r2SCAN run on BaY3Ru [Pmma], (001) surface, 13.3 Å film finished: avg. NN distance rNN = 2.945 angstrom, vertical distance between the film's topmost and bottommost nuclei = 11.93 angstrom, minimum atomic pair distance r_min = 2.659 angstrom
PBEsol run on SrMnGe [P4/nmm], (100) surface, 9.9 Å film finished: avg. NN distance rNN = 2.598 angstrom, vertical distance between the film's topmost and bottommost nuclei = 8.211 angstrom, minimum atomic pair distance r_min = 2.301 angstrom
r2SCAN run on YNiAl2 [Cmmm], (100) facet, film thickness 8.3 Å finished: avg. NN distance rNN = 2.527 angstrom, vertical distance between the film's topmost and bottommost nuclei = 6.556 angstrom, minimum atomic pair distance r_min = 2.356 angstrom
r2SCAN run on Ba2AuCuAs2 [P-6m2], (11-20) surface, 6.6 Å film finished: avg. NN distance rNN = 2.711 angstrom, vertical distance between the film's topmost and bottommost nuclei = 4.851 angstrom, minimum atomic pair distance r_min = 2.375 angstrom
r2SCAN run on PtNi2Si4 [R-3m], (11-20) facet, film thickness 7.3 Å finished: avg. NN distance rNN = 2.297 angstrom, vertical distance between the film's topmost and bottommost nuclei = 5.620 angstrom, minimum atomic pair distance r_min = 2.212 angstrom
HSE06 run on Ag3AuS2 [Ibam], (010) facet, film thickness 6.3 Å finished: avg. NN distance rNN = 2.471 angstrom, vertical distance between the film's topmost and bottommost nuclei = 4.510 angstrom, minimum atomic pair distance r_min = 2.389 angstrom
r2SCAN run on Ti2Nb2CN3 [P4mm], (110) facet, film thickness 10.8 Å finished: avg. NN distance rNN = 2.092 angstrom, vertical distance between the film's topmost and bottommost nuclei = 9.168 angstrom, minimum atomic pair distance r_min = 2.003 angstrom
r2SCAN run on beta-chromium heminitride [P-31m], (10-10) facet, film thickness 16.3 Å finished: avg. NN distance rNN = 1.892 angstrom, vertical distance between the film's topmost and bottommost nuclei = 15.24 angstrom, minimum atomic pair distance r_min = 1.814 angstrom